Simulation summary

Q: What does HSE06+D3(BJ) give for C10H10Cl4N2Zn (P2_1/c, No. 14) (remark: doubtful: the cell isn't fully relaxed)?
A: The theoretical smallest valence-to-conduction band gap at the same k-point is 3.432 eV and the directionally averaged hole effective mass (harmonic mean) is 4.398 m_0.

Task: estimate the DFT (r2SCAN) result for intermetallic RuPt3 (P4/nmm, No. 129) (at 10 gigapascals).
Answer: lattice parameter along the a axis 2.710 Å, unit-cell edge length c 15.70 Å, D_calc 19.77 g/cc, average distance from each atom to its closest neighbor 2.678 Å, shortest Ru nearest-neighbour distance 2.584 Å and longest Ru bond length in the first coordination shell 2.732 Å

Task: estimate the SevenNet-0 (machine-learned potential) result for C2Si5Sn3 (Cm, No. 8).
Answer: wavenumber of the lowest-lying optical phonon at the Brillouin zone centre (negative if imaginary) 40.13 cm⁻¹

Q: What does DFT (r2SCAN) give for Mo2IrO6 (P-3m1) (at 2.5 GPa) (remark: not the ground state)?
A: The atomic volume is 9.9 Å³ per atom.

Task: estimate the hybrid DFT (HSE06) result for BaSrCl4 (P4/mmm).
Answer: theoretical smallest valence-to-conduction band gap at the same k-point 6.485 eV

Q: What does DFT (r2SCAN) give for MgNa2S3SeZr (P1, No. 1)?
A: The CBM effective mass is 0.57 m_0.

Q: What does DFT (LDA) give for dimercury difluoride (I4/mmm, No. 139)?
A: The theoretical VBM–CBM gap is 1.10 eV.

Q: What does HSE06+D3(BJ) give for C8H6N2O2Se4 (P-1, No. 2) (remark: doubtful)?
A: The CBM effective mass is 0.71 m_0.